First-principles data

zinc antimonite (P4_2/mbc) by r²SCAN => mass density 5.68 g/cm³, energy relative to competing phases -8 meV per atom, atomisation energy per atom 4.04 eV per atom